Computed values

At the RPBE//r²SCAN+rVV10 level, the removal of one surface atom as Ir(g) on O-adsorbed Ir(100) (θ = 3.4 O/nm², initially adsorbate-free surface) (1.18 nm² slab cell) (remark: not checked against measurements; an upper bound) shows an E_rem, lowest value among the sites found, any ligands sourced from the surface of 7.25 eV.

According to RPBE//r²SCAN+rVV10, the removal of one surface atom as GeO(g) on 0.7 O per nm² adsorbed on fully H-capped Ge(110) (one H on every topmost Ge) (1.36 nm² slab cell) (remark: not checked against measurements; an upper bound) has an E_rem, lowest value among the sites found, any ligands sourced from the surface of 2.33 eV.

According to HSE06//r²SCAN+rVV10, the removal of one surface atom as H2O(g) on initially bare rutile GeO2(110), after adsorbing 8.4 HF per nm² (1.07 nm² cell) (remark: not checked against measurements; an upper bound; sensitive to the slab's thickness) has an E_rem, lowest value among the sites found, any ligands sourced from the surface of 0.81 eV.

According to r²SCAN+rVV10, the removal of one surface atom as NF3(g) on F adsorbed on clean ZrN(100), coverage 14.3 nm⁻² (0.84 nm² slab cell) (remark: not checked against measurements; a rebuilt layer, which a real surface needn't reach; an upper bound; the slab may be too thin) has an E_rem, lowest value among the sites found, any ligands sourced from the surface of 13.35 eV.

According to r²SCAN+rVV10, the removal of one surface atom as TaCl3(g) on initially bare Ta(110), after adsorbing 6.5 Cl per nm² (0.92 nm² cell) (remark: not checked against measurements; an upper bound) has an E_rem, lowest value among the sites found, any ligands sourced from the surface of 9.23 eV.

According to RPBE//r²SCAN+rVV10, the removal of one surface atom as LaBr3(g) on hexagonal La2O3(0001), initially bare, with 5.8 O per nm² each replaced by 2 Br (1.20 nm² slab cell) (remark: not checked against measurements; a rebuilt layer, which a real surface needn't reach; an upper bound) has an E_rem, lowest value among the sites found, any ligands sourced from the surface of 3.16 eV.

At the rev-vdW-DF2//r²SCAN+rVV10 level, the removal of one surface atom as CCl2(g) on diamond(100)(2×1) + 11.9 Cl/nm², adsorbed on the bare symmetric-dimer surface (1.01 nm² slab cell) (remark: not checked against measurements; an upper bound; r2SCAN+rVV10's magnetism here may be an artefact) shows an E_rem, lowest value among the sites found, any ligands sourced from the surface of 4.73 eV.

According to rev-vdW-DF2//r²SCAN+rVV10, the removal of one surface atom as H2O(g) on rearranged fluorinated (-111)-oriented monoclinic HfO2 surface with F, after adsorption of 1.5 × 10¹⁴ HF molecules/cm² (1.31 nm² slab cell) (remark: not checked against measurements; a rebuilt layer, which a real surface needn't reach; an upper bound) has an E_rem, lowest value among the sites found, any ligands sourced from the surface of 1.36 eV.

At the HSE06//r²SCAN+rVV10 level, the removal of one surface atom as ZrCl4(g) on hydroxylated monoclinic ZrO2(001), with 7.5 bridging OH per nm², after adsorbing 5.6 HCl per nm² (1.07 nm² cell) (remark: not checked against measurements; a rebuilt layer, which a real surface needn't reach; an upper bound) shows an E_rem, lowest value among the sites found, any ligands sourced from the surface of 3.57 eV.

According to RPBE//r²SCAN+rVV10, the removal of one surface atom as AuF(g) on initially bare Au(111), after adsorbing 4.6 F per nm² (0.87 nm² cell) (remark: not checked against measurements; an upper bound) has an E_rem, lowest value among the sites found, any ligands sourced from the surface of 1.80 eV.

According to rev-vdW-DF2//r²SCAN+rVV10, the removal of one surface atom as Ti(g) on rearranged form of bare C54-TiSi2(001), after adsorbing 0.6 I per nm² (1.57 nm² cell) (remark: not checked against measurements; an upper bound) has an E_rem, lowest value among the sites found, any ligands sourced from the surface of 7.17 eV.

At the r²SCAN+rVV10 level, the removal of one surface atom as Co(g) on H-adsorbed Co(0001) (θ = 6.3 H/nm², initially adsorbate-free surface) (0.63 nm² slab cell) (remark: not checked against measurements; an upper bound) shows an E_rem, lowest value among the sites found, any ligands sourced from the surface of 6.36 eV.